First-principles data

Within DFT (PBEsol), the band of the symmetric N-H stretch of NH2 bonded to Hf (one mode per cell) at the reacting site before the step N-Hf(NH2)(NMe2)2* + NH3 → N-Hf(NH2)2(NMe2)* + HNMe2 (earlier: Hf(NMe2)4 binds at N-H and loses NMe2 as HNMe2, then NH3 replaces the grafted group's NMe2 with NH2, releasing HNMe2) on β-Si3N4(0001) (NH2: 6.0 nm⁻², NH: 6.0 nm⁻²) (1.5 nm² cell) (remark: such values missed their lab check in r2SCAN+rVV10) is found to have a harm. freq. of 3393 cm⁻¹.

Within DFT (PBEsol), the band of the bend of OH bonded to two Hf (mixed with the motion of the slab's own bonds; the 5th highest in wavenumber of 5 such; one mode per cell) at the reacting site before the step O-H* + RuCp2 → O-Ru(C5H5)* + CpH on hydroxylated (-111) face of monoclinic-phase HfO2 with singly coordinated OH at 2.3 nm⁻² and bridging OH at 2.3 nm⁻² (1.3 nm² cell) (remark: such values missed their lab check in r2SCAN+rVV10) is found to have a harm. freq. of 573 cm⁻¹.

Mg on Si's site next to vanadium (V, which isn't a vacancy) on Si's site in 4H-SiC (P63mc) (4H polytype, charge -2, C1 symmetry, local vibrational mode: the 3rd highest of 4, mostly of atoms other than the defect's Mg, in a phonon gap) was studied in RPBE at r²SCAN's lattice (remark: its lab check passed, but had no case like this), where its harm. freq. equals 691 cm⁻¹.

The band of the in-plane vibration of H bonded to three Ru (mixed with the bend of CH bonded to two C and Ru; the lower in wavenumber of 2 such; 2 modes per cell) at the reacting site before the step C5H5* + H* → CpH (earlier: CpH dissociates at a bond to H) on Ru(0001) (clean) (1.0 nm² cell) was studied in DFT (PBEsol) (remark: such values missed their lab check in r2SCAN+rVV10), where its harmonic vibrational frequency (intensity-weighted average) equals 872 cm⁻¹.

Within rev-vdW-DF2, the band of the O-H stretch of OH bonded to Hf and O (one mode per cell) at the reacting site after the step O-HfCl3* + H2O2 → O-HfCl2(OOH)* + HCl (earlier: HfCl4 binds at O-H and loses Cl as HCl) on α-cristobalite SiO2(101) surface with 4.9 single silanol groups per nm² (1.6 nm² cell) (remark: such values missed their lab check in r2SCAN+rVV10; the product may have lower forms) is found to have a harm. freq. of 3516 cm⁻¹.

Within DFT (PBEsol), the band of the bend of SiH bonded to three Si (6 modes per cell) at the reacting site after the step Si-H* + Mo(NtBu)2(NMe2)2 → Si-Mo(NtBu)2(NMe2)* + HNMe2 on dimerized Si(100) slab (2×1 reconstruction, one terminal H per dimer atom) (1.2 nm² cell) (remark: the product may have lower forms) is found to have a harmonic vibrational frequency (intensity-weighted average) of 589 cm⁻¹.

A complex of a nitrogen substitutional on oxygen and a nitrogen substitutional on oxygen in theta-Al2O3 (charge +2, at a 3-fold site of O, Ci symmetry, local vibrational mode: the only one, mainly a stretch of N-N) was studied in HSE06 at r²SCAN's lattice (remark: its lab check passed, but had no case like this), where its harm. freq. equals 1601 cm⁻¹.

A complex of a vacant gallium site and interstitial hydrogen in gallium phosphide (GaP) (charge -2, C3v symmetry, local vibrational mode: the 3rd highest of 3, mostly of atoms other than the defect's H, in a phonon gap) was studied in HSE06 at r²SCAN's lattice (remark: its lab check passed, but had no case like this), where its vibrational wavenumber in the harmonic approximation using a cell with 64 sites and a single k point equals 271 cm⁻¹.

Within HSE06 hybrid DFT, a complex of a substitutional sulfur atom and interstitial oxygen in Ge (at the measured lattice, charge +2, Cs symmetry, local vibrational mode: the 2nd highest of 3) is found to have a vibrational wavenumber in the harmonic approximation using a cell with 64 sites and a single k point of 443 cm⁻¹.

The band of the symmetric C-H stretch of CH3 bonded to Al (2 modes per cell) at the reacting site after the step O-H* + AlMe3 → O-AlMe2* + CH4 on amorphous InGaZnO4 with 6.9 OH per nm² (1.2 nm² cell) was studied in rev-vdW-DF2 (remark: such values missed their lab check in r2SCAN+rVV10; one small patch, and a learned potential made the glass; the product may have lower forms), where its harmonic vibrational frequency (intensity-weighted average) equals 2902 cm⁻¹.

The band of the umbrella of CH3 bonded to Mo and Si (mixed with the antisymmetric deformation of CH3 bonded to Mo and Si; 3 modes per cell) at the reacting site before the step Cl* + SiMe3* → SiMe3Cl (earlier: SiMe3Cl dissociates at its bond to Cl) on Mo(110) (clean) (1.1 nm² cell) was studied in DFT (PBEsol) (remark: such values missed their lab check in r2SCAN+rVV10), where its harmonic vibrational frequency (intensity-weighted average) equals 1271 cm⁻¹.

Within r2SCAN meta-GGA, a complex of a boron substitutional on gallium and a tin substitutional on gallium in gallium nitride (GaN) (charge +1, C1 symmetry, local vibrational mode: the 2nd highest of 7) (remark: may lie within the host's longitudinal optical band) is found to have a harm. freq. of 760 cm⁻¹ and a harmonic vibrational frequency with the defect's ¹¹B replaced by ¹⁰B of 775 cm⁻¹.

The band of the symmetric Rh-Al stretch of Al bonded to two C and three Rh (mixed with the motion of the slab's own bonds; one mode per cell) at the reacting site after the step AlMe3 → AlMe2* + Me* on Rh(111) (clean) (1.0 nm² cell) was studied in DFT (PBEsol) (remark: such values missed their lab check in r2SCAN+rVV10; the product may have lower forms), where its harm. freq. equals 304 cm⁻¹.

Within r2SCAN meta-GGA, a complex of a lanthanum substitutional on zirconium and interstitial hydrogen in ordered Hf0.5Zr0.5O2 (Pc) (polar orthorhombic phase, Hf and Zr in alternate (001) planes, charge 0, C1 symmetry, local vibrational mode: the highest of 2, mainly a stretch of O-H) is found to have a harm. freq. of 3586 cm⁻¹, a harmonic frequency with the defect's H replaced by D of 2607 cm⁻¹ and a harmonic vibrational frequency with ¹⁸O substituted for ¹⁶O at an O site 0.97 Å from the defect H atom of 3575 cm⁻¹.

Within RPBE at r²SCAN's lattice, a complex of interstitial hydrogen and the nitrogen self-interstitial in aluminum nitride (AlN) (charge +1, C1 symmetry, local vibrational mode: the 3rd highest of 4, mainly a stretch of N-N) is found to have a harm. freq. of 1240 cm⁻¹.

Within rev-vdW-DF2, the band of the N-Si stretch of Si bonded to three C and N (mixed with the Ti-N stretch of N bonded to Si and five Ti; motion of the slab's own bonds; one mode per cell) at the reacting site after the step SiMe3Cl → SiMe3* + Cl* on bare (100) surface of TiN (1.2 nm² cell) (remark: such values missed their lab check in r2SCAN+rVV10; the product may have lower forms) is found to have a harm. freq. of 731 cm⁻¹.

Within RPBE at r²SCAN's lattice, a complex of a sulfur substitutional on arsenic and interstitial hydrogen in gallium arsenide (GaAs) (charge 0, C3v symmetry, local vibrational mode: the 2nd highest of 4, a bend or wag of H across its bond to Ga, 2-fold degenerate) is found to have a vibrational wavenumber in the harmonic approximation using a cell with 64 sites and a single k point of 760 cm⁻¹.